Computed values

| crystal | space group | case | method | remark | ΔE_f [eV/atom] |
|---|---|---|---|---|---|
| ScRhCoSi2 | C2 | - | PBEsol | doubtful: it relaxed to a cell whose proportions differ from the given one's by over 8% | -0.95 |
| trigonal SrBaO2 | No. 164 | - | MACE-MPA-0 (machine-learned potential) | - | -2.66 |
| monoclinic ZrHf3O2 | No. 12 | - | r²SCAN+D3(BJ) | doubtful: it includes the strain energy of another functional's geometry | -1.94 |
| triclinic InHgBr4 | No. 2 | - | HSE06+D3(BJ) | doubtful: it includes the strain energy of another functional's geometry | -0.95 |
| tetragonal AlZn4Sc5 | No. 123 | - | r²SCAN+SOC | - | -0.44 |
| orthorhombic In2NiIr2Ti3Si | No. 38 | Pm ordered phase, 55% dissimilar pairs | SevenNet-0 (machine-learned potential) | - | -0.61 |
| orthorhombic Zr2TiC2 | No. 71 | - | r²SCAN+rVV10 | doubtful: it includes the strain energy of another functional's geometry | -0.83 |
| Pt3Ag5 | R-3m | - | vdW-DF-cx | doubtful: it includes the strain energy of another functional's geometry | -0.01 |
| orthorhombic ZrTaHf | No. 74 | - | RPA@r²SCAN | doubtful: it includes the strain energy of another functional's geometry | 0.33 |
| tetragonal TiCo2Mo | No. 139 | - | MACE-MPA-0 (machine-learned potential) | - | -0.13 |
| Mg2Hg2S3Se | Cmm2 | - | GAM | - | -0.48 |
| monoclinic C4H14I2CoN2O6 | No. 14 | - | WC | doubtful: it includes the strain energy of another functional's geometry | -0.67 |
| MnTe3 | P21/m | - | PET-OMat-S (machine-learned potential) | doubtful: it includes the strain energy of another functional's geometry | -0.09 |
| Ta4ReSe10 | Cm | - | MACE-MPA-0 (machine-learned potential) | doubtful: it includes the strain energy of another functional's geometry | -0.71 |
| cubic AsS2 | No. 205 | - | r²SCAN+D3(BJ) | - | 0.19 |
| cubic Ni7Si | No. 225 | - | PBEsol | - | -0.24 |